Calculated properties

When a (010) slab of C5 Hf3 Nb1 V1 [Imm2] (9.0 Å thick film) is calculated with MGGAC, the density of states within about 0.2 eV of the Fermi level is 0.195 states/eV per atom.
We ran PBEsol+DMFT on half-Heusler TiNiSb and found that its largest lasting moment of a d shell in the paramagnet is 0.334 μB, its largest instantaneous moment of a d shell is 1.675 μB and its mass enhancement of the quasiparticles is 1.313.
We ran hybrid DFT (HSE06) on a (100) slab of Ag2 Ga1 Si1 Sr1 [I4mm] (8.9 Å thick film) and found that its calculated band gap is 0.0 eV.
When a (10-10) film of Hf6CuTe2 (about 13 Å thick (on the ordered crystal's own axes), with Ti for the outermost Hf) is calculated with hybrid DFT (HSE06) (remark: doubtful: the cells may be in different spin or electronic states, so their differences needn't come from the stated change), the work function is 3.4 eV.
We ran DFT (r2SCAN) on In_Pb (site 2 of 2) in Ir1 Li1 O6 Pb2 [R3] (on 1 of 8 sublattice sites) and found that its substitution energy is -1.2 eV.
We ran DFT (r2SCAN) on Bi1 Li6 O8 Ta1 [Fmm2] and found that its energy of mixing from Li3BiO4 and Li3TaO4 in the I-43m structure is 0.617 meV/atom.
We ran DFT (LDA) on Se_N in In1 N1 Ti3 [R3̄m] (on 1 of 7 sublattice sites) (remark: doubtful: it includes the strain energy of another functional's geometry) and found that its substitution energy is 4.4 eV.
When the (100) surface of SrIn2Bi [Pmmn] (9.7 Å film) is calculated with DFT (r2SCAN), the work function is 3.5 eV.